Simulation summary

DFT-r2SCAN run on Zr (space group P63/mmc), Ir at an interstitial site (remark: not checked against measurements) finished: heat of solution of Ir from bulk iridium = 0.09 eV